First-principles data

Zr2SnSrO6 (space group Pmm2, No. 25) / MACE-MPA-0 (machine-learned potential) / E_f -2.97 eV/atom
TiNbSn2O6 (space group I4mm, No. 107) / PBE (remark: doubtful: it includes the strain energy of another functional's geometry) / E_f -2.05 eV/atom
HfN (space group F-43m, No. 216) / LDA (remark: doubtful: it includes the strain energy of another functional's geometry) / E_f -1.85 eV/atom; vs observed: HfN (cubic, Fm-3m): formation enthalpy -88.24 kcal/mol
InAlGaP3 (space group Cm) / PET-MAD-S 1.6 (machine-learned potential) / E_f -0.51 eV/atom
VTa2N3 (space group P-6, No. 174) / PET-OMAD-S (machine-learned potential) / E_f -1.22 eV/atom
AgCo2Rh (space group P3m1, No. 156) / revPBE (remark: doubtful: it includes the strain energy of another functional's geometry) / E_f 0.18 eV/atom
ZnCa3O4 (space group R-3m, No. 166) / LDA / E_f -2.81 eV/atom
SnZn8SiGe2 (space group I4/mmm, No. 139) / LDA / E_f 0.12 eV/atom
WMoS2Se2 (space group P-6m2, No. 187) / PBE+D3(BJ) / E_f -0.80 eV/atom
ZrHfO4 (space group P21/c, No. 14) / PBEsol / E_f -3.54 eV/atom
TaLi3Se2Te2 (space group F-43m, No. 216) / r2SCAN (remark: doubtful: it includes the strain energy of another functional's geometry) / E_f -0.99 eV/atom
PdCoSi2 (space group P21, No. 4) / r2SCAN (remark: doubtful: it includes the strain energy of another functional's geometry) / E_f -0.31 eV/atom
Ti2Cl3I3 (space group Amm2, No. 38) / PBE (remark: doubtful: it includes the strain energy of another functional's geometry) / E_f -1.29 eV/atom
Ge2ScGa3S8 (space group C222) / SevenNet-0 (machine-learned potential) / E_f -0.55 eV/atom
Sc7V (space group P-6m2) / PBEsol / E_f 0.13 eV/atom
WNbRbO6 (space group Imma, No. 74) / r2SCAN / E_f -2.61 eV/atom
Sr2Ni2Cd (space group C2/c) / PBE / E_f -0.11 eV/atom
Pt2NCl (space group P-4m2, No. 115) / r2SCAN (remark: doubtful: it includes the strain energy of another functional's geometry) / E_f 0.27 eV/atom
InPS2 (space group P-6m2, No. 187) / PBEsol / E_f 0.09 eV/atom
TaZrSi2 (space group Pmmm, No. 47) / PBEsol / E_f -0.43 eV/atom
YNaSeTe (space group R3m, No. 160) / PBEsol / E_f -1.57 eV/atom
Ge2InGa3S8 (space group C222) / PBEsol (remark: doubtful: it includes the strain energy of another functional's geometry) / E_f -0.41 eV/atom
InAg2YH8 (space group I-4, No. 82) / PBEsol / E_f 0.05 eV/atom
ZrSn3S8 (space group R-3m) / PW91 (remark: doubtful: it includes the strain energy of another functional's geometry) / E_f -0.63 eV/atom
VNbSiGe (space group Pmmm, No. 47) / PET-MAD-S 1.6 (machine-learned potential) / E_f -0.15 eV/atom
Sr2TiPbO6 (space group I4/m) / PBEsol / E_f -2.48 eV/atom
VTi3Si8 (space group Amm2, No. 38) / r2SCAN / E_f -0.47 eV/atom
C3Si5 (space group Pm, No. 6) / r2SCAN (remark: doubtful: it includes the strain energy of another functional's geometry) / E_f 0.24 eV/atom
Ta2ScLuO8 (space group P2, No. 3) / rSCAN / E_f -3.54 eV/atom
Ga2Mn2O5 (space group Ima2, No. 46) / PBE+U / E_f -2.07 eV/atom
Mo2WN3 (space group P-3m1, No. 164) / PET-MAD-S 1.6 (machine-learned potential) / E_f -0.45 eV/atom
Pd2NiSn (space group Pmmn) / PBE (remark: doubtful: it includes the strain energy of another functional's geometry) / E_f -0.32 eV/atom